First-principles data

| Formula | Symmetry | Method | Remark | Formation energy per atom [eV atom⁻¹] |
|---|---|---|---|---|
| WNbO<sub>4</sub> | Cmmm, no. 65 | DFT (LDA) | doubtful: it includes the strain energy of another functional's geometry | -2.56 |
| Al<sub>5</sub>Y<sub>3</sub>N<sub>8</sub> | Cmm2, no. 35 | DFT (LDA) | - | -1.56 |
| Sn2AsF | Pmn21 | DFT (LDA) | doubtful: it includes the strain energy of another functional's geometry | -0.81 |
| Al<sub>4</sub>PtTi<sub>3</sub> | Pm, no. 6 | DFT (LDA) | doubtful: it includes the strain energy of another functional's geometry | -0.51 |
| VGaCu<sub>2</sub>Se<sub>4</sub> | I-4, no. 82 | DFT-r2SCAN | doubtful: it includes the strain energy of another functional's geometry | -0.58 |
| PbSnHf2O6 | P4/mmm | MACE-MPA-0 (machine-learned potential) | - | -2.65 |
| PtCoRuSi<sub>6</sub> | I4mm, no. 107 | DFT-PBEsol | doubtful: it includes the strain energy of another functional's geometry | -0.45 |
| Na<sub>2</sub>KBN<sub>2</sub> | I4/mmm, no. 139 | DFT-PBEsol | - | -0.55 |
| copper(I) aluminate | P3m1, no. 156 | r2SCAN+D3(BJ)-ATM | - | -1.81 |
| WTiZrN<sub>3</sub> | P3m1, no. 156 | rSCAN | doubtful: it includes the strain energy of another functional's geometry | -1.27 |
| FeNa<sub>2</sub>C<sub>2</sub>O<sub>6</sub> | R-3, no. 148 | PBE+U | - | -1.96 |
| WTiN<sub>2</sub> | P3m1, no. 156 | DFT-PBEsol | - | -1.14 |